{"compound": "TaBeB", "space_group": "P6_3/mmc, hexagonal", "method": "DFT (PBE)", "formation energy from the elements [eV atom⁻¹]": -0.7}
{"compound": "HgCdO2", "space_group": "R-3m, rhombohedral", "method": "r2SCANh", "formation energy from the elements [eV atom⁻¹]": -0.8}
{"compound": "Na3VO3Se", "space_group": "R3c", "method": "r2SCAN meta-GGA", "formation energy from the elements [eV atom⁻¹]": -2.1}
{"compound": "Ca4P2O", "space_group": "I4/mmm, tetragonal", "method": "r2SCAN meta-GGA", "formation energy from the elements [eV atom⁻¹]": -1.9}
{"compound": "Cd2AlPN4", "space_group": "P-42m", "method": "r2SCANh", "formation energy from the elements [eV atom⁻¹]": -0.5}
{"compound": "SrIrSi3", "space_group": "I4mm, tetragonal", "method": "DFT (PBE)", "formation energy from the elements [eV atom⁻¹]": -0.6}
{"compound": "Ti2NbN2", "space_group": "I4/mmm", "method": "r2SCAN meta-GGA", "formation energy from the elements [eV atom⁻¹]": -1.5}
{"compound": "LiTaPd2", "space_group": "C2/m, monoclinic", "system": "spin-restricted", "method": "r2SCAN meta-GGA", "formation energy from the elements [eV atom⁻¹]": -0.3}
{"compound": "KAgAc2Se4", "space_group": "R-3m, rhombohedral", "method": "r2SCAN meta-GGA", "formation energy from the elements [eV atom⁻¹]": -1.8}
{"compound": "Sc5U3S8", "space_group": "R-3m, rhombohedral", "method": "r2SCAN+rVV10", "formation energy from the elements [eV atom⁻¹]": -2.0}
{"compound": "CaAl2S4 (calcium thioaluminate)", "space_group": "Pc, monoclinic", "method": "r2SCAN+rVV10", "formation energy from the elements [eV atom⁻¹]": -1.6}
{"compound": "Na4Pb3O8", "space_group": "R-3m, rhombohedral", "method": "r2SCAN meta-GGA", "formation energy from the elements [eV atom⁻¹]": -1.3}
{"compound": "Ca3MnO4", "space_group": "C2/m, monoclinic", "method": "r2SCAN+U", "formation energy from the elements [eV atom⁻¹]": -2.9}
{"compound": "Mo2AlC MAX phase", "space_group": "P6_3/mmc, hexagonal", "method": "r2SCAN+rVV10", "formation energy from the elements [eV atom⁻¹]": -0.2}
{"compound": "AgTaCl8", "space_group": "P2/c", "method": "r2SCAN+rVV10", "formation energy from the elements [eV atom⁻¹]": -1.1}
{"compound": "CuCrO(PO4)", "space_group": "C2/c", "method": "r2SCAN meta-GGA", "formation energy from the elements [eV atom⁻¹]": -2.0}
{"compound": "delafossite copper tantalum nitride", "method": "r2SCAN meta-GGA", "formation energy from the elements [eV atom⁻¹]": -0.7}
{"compound": "(C6H2O2Cl2)(Br2)", "space_group": "P-1, triclinic", "method": "r2SCAN+D4", "formation energy from the elements [eV atom⁻¹]": -0.2}
{"compound": "chalcopyrite copper gallium diselenide", "measured": "formation enthalpy = -316.6 kJ/mol", "method": "DFT (PBE)", "formation energy from the elements [eV atom⁻¹]": -0.5}
{"compound": "CsH4F5", "space_group": "I4_1/a, tetragonal", "method": "r2SCAN meta-GGA", "formation energy from the elements [eV atom⁻¹]": -2.0}
{"compound": "TlAg2PO4", "space_group": "I-42m", "method": "HSE06 hybrid DFT", "formation energy from the elements [eV atom⁻¹]": -1.3}
{"compound": "ScIr4Zn3", "space_group": "Im-3m, cubic", "method": "r2SCAN meta-GGA", "formation energy from the elements [eV atom⁻¹]": -0.4}
{"compound": "KMn2F6", "space_group": "C2", "method": "r2SCAN meta-GGA", "formation energy from the elements [eV atom⁻¹]": -2.9}
{"compound": "CeAuGe", "space_group": "P6_3mc, hexagonal", "method": "r2SCAN meta-GGA", "formation energy from the elements [eV atom⁻¹]": -0.9}